Computed values

formula	symmetry	case	theory	enthalpy of formation [eV per atom]
MgZn3S4	P-4m2	-	DFT (r2SCAN)	-1.14
CuAu-ordered CuAlS2	-	nonmagnetic calculation	r2SCAN+rVV10	-0.96
ZrAu2AsP	No. 129	-	r2SCAN+rVV10	-0.51
Mg2Rh5AlB2	P4/mbm	-	DFT (r2SCAN)	-0.76
RaSnWO6	No. 7	nonmagnetic calculation	DFT (r2SCAN)	-2.40
GaS2	No. 60	-	r2SCAN+rVV10	-0.61
Cu5O7	No. 15	-	DFT (r2SCAN)	-0.62
V2AgAl	No. 51	-	DFT (r2SCAN)	-0.19
Ti2MnFeRuCu	No. 129	-	DFT (r2SCAN)	-0.33
SrMoSiO6	No. 12	-	DFT (r2SCAN)	-2.70
TaV2In	Cmcm	-	DFT (r2SCAN)	-0.11
Nb2B3S	No. 164	-	DFT (r2SCAN)	-0.89